Calculated properties

* ordered Mg0.125Cd0.875S0.5Te0.25Se0.25 (space group Pm): PW91 (remark: doubtful: it includes the strain energy of another functional's geometry) energy of mixing ΔE_mix (reference states: Cd4S2TeSe and Mg4S2TeSe, both in space group Pm) -0.473 meV per atom